Calculated properties

compound, case, functional, remark, "ΔΔE_TS (covered − clean, each vs. gas phase) [eV]"
reaction Co(tmeda)Cl2* → Co(tmeda)Cl* + Cl* on Si-terminated CoSi2(111) precovered with 8.1 Cl per nm², "1.49 nm² cell, tmeda: tetramethylethylenediamine", RPBE//rev-vdW-DF2, "the barrier may be far too high, as the path may not begin at the reactant's lowest pose; the surface itself rearranges; the clean surface was searched harder than the layer; only an estimate, as no saddle converged; it binds differently on the clean surface", 2.52
step CH3CH(CH3)OH* → CH3C(CH3)OH* + H* on COD-precovered Ru(0001) (1.3 COD/nm²), "1.59 nm² cell, cod: 1,5-cyclooctadiene", r2SCAN+rVV10//rev-vdW-DF2, the same calculation in rev-vdW-DF2 missed its lab check on clean surfaces' barriers; the clean surface's cell may differ in width, 0.22
CH_ads → C_ads + H_ads on Ir(111) (O precoverage = 9.7 nm⁻²), simulation cell of 1.03 nm² in the surface plane, RPBE//rev-vdW-DF2, "the barrier may be too high, as the path starts above the reactants' lowest state; the layer rearranges into a higher form than its reference, and a lower one may exist; the search may have missed a lower arrangement of the layer", 1.71
fluorine-assisted abstraction BH3* + F* → BH2* + HF* on Mo(321) precovered with 10.8 F per nm², simulation cell of 1.11 nm² in the surface plane, rev-vdW-DF2, this method missed its lab check on clean surfaces' barriers; it binds differently on the clean surface, 1.92
reaction Ni(CH2CHCH2)(Cp)* → Ni(CH2CHCH2)* + (Cp)* on Al/Ni-terminated NiAl(110) precovered with 3.0 (Cp) per nm², simulation cell of 1.64 nm² in the surface plane, r2SCAN+rVV10//rev-vdW-DF2, "the same calculation in rev-vdW-DF2 missed its lab check on clean surfaces' barriers; the barrier may be too high, as the path starts above the reactants' lowest state; DFT didn't follow the whole path; the clean surface's cell may differ in width; the clean surface's value is doubtful", 0.82
Ta(CH3)3Cl2* → Ta(CH2)(CH3)2Cl2* + H* on Si-terminated TaSi2(10-12) with 13.8 H nm⁻² preadsorbed, simulation cell of 1.53 nm² in the surface plane, optB88-vdW//rev-vdW-DF2, the same calculation in rev-vdW-DF2 missed its lab check on clean surfaces' barriers; the surface itself rearranges; it binds differently on the clean surface, 1.75
reaction Rh(C2H4)2(acac)* → Rh(C2H4)2* + acac* on Rh(211) precovered with 4.5 Si per nm², "1.78 nm² cell, acac: acetylacetonate", RPBE//rev-vdW-DF2, it binds differently on the clean surface, 0.11
the reaction SiHCl3* → SiHCl2* + Cl* on Ni/Si-terminated NiSi(111) precovered with 1.3 iPr-amd per nm², "1.54 nm² cell, iPr-amd: N,N'-diisopropylacetamidinate", RPBE//rev-vdW-DF2, "a lower path, on which other bonds change too, may exist; the clean surface was searched harder than the layer; the clean surface's cell may differ in width", 1.11
reaction Mo((CH3)3CN)2(N(CH3)2)2* → Mo((CH3)3CN)2(N(CH3)2)* + N(CH3)2* on Si-terminated tetragonal MoSi2(112) precovered with 1.8 (CH3)3CN per nm², simulation cell of 1.65 nm² in the surface plane, rev-vdW-DF2, "this method missed its lab check on clean surfaces' barriers; the barrier may be far too high, as the path may not begin at the reactant's lowest pose; the surface itself rearranges; the layer rearranges into a higher form than its reference, and a lower one may exist; the clean surface was searched harder than the layer", 2.24
reaction Cu(hfac)2* → Cu(hfac)* + hfac* on Al-terminated θ-CuAl2(001) precovered with 21.9 Cu per nm², "1.83 nm² cell, hfac: hexafluoroacetylacetonate", rev-vdW-DF2, "this method missed its lab check on clean surfaces' barriers; the surface itself rearranges; counts from the reactant's rearranged layer; the layer is metastable; only an estimate, as no saddle converged; it binds differently on the clean surface", 3.02
surface reaction Si3H8(ads) → SiH3SiHSiH3(ads) + H(ads) on Co/Si-terminated CoSi(100) initially covered with CH2CHCH2 at 3.4 per nm², simulation cell of 1.17 nm² in the surface plane, RPBE//rev-vdW-DF2, "the layer rearranges into a higher form than its reference, and a lower one may exist; the clean surface's value is doubtful", 2.58
reaction Ru(dmbd)(CO)3* → Ru(CO)3* + dmbd* on Al-terminated RuAl(100) precovered with 1.2 dmbd per nm², "1.61 nm² cell, dmbd: 2,3-dimethylbutadiene", RPBE//rev-vdW-DF2, it binds differently on the clean surface; the clean surface's value is doubtful, 0.30
"AlI3* → AlI2* + I*, Al/Sc-terminated Al3Sc(111), 2.5 Me-amd nm⁻² precoverage", "2.03 nm² cell, Me-amd: N,N'-dimethylacetamidinate", rev-vdW-DF2, this method missed its lab check on clean surfaces' barriers; the clean surface's cell may differ in width, 0.46
"SiH4(ads) → SiH3(ads) + H(ads) on Mo3Si(110) (Si termination, I precoverage 6.7 nm⁻²)", simulation cell of 1.35 nm² in the surface plane, rev-vdW-DF2, "this method missed its lab check on clean surfaces' barriers; the layer rearranges into a higher form than its reference, and a lower one may exist; it binds differently on the clean surface", 1.86